Sc4CuAgAl2 (space group P4/mmm) (+1% biaxial strain in the (001) plane) was studied in DFT (LDA), where its electronic density of states near the Fermi level (within about 0.2 eV) equals 0.873 states/eV per atom, its E(ε) − E(0) equals 0.966 meV/atom and its direction-averaged in-plane stress σip (positive for tension) equals 0.824 GPa.

H₅K₃Zn (space group I4/mcm) (biaxial ε∥ = +1.5%, (001) plane) was studied in HSE06@PBE, where its calculated min. direct gap equals 4.843 eV.

Within PET-OMat-S (machine-learned potential), HgMgZn₂ (space group Fm3̄m) is found to have an average volume per atom of 18.5 Å³/atom.

Within DFT-PBEsol, Ge₄PdPt₃ (space group Pm) is found to have a mean Pt-site bond distance (CN = 10) of 2.731 angstrom.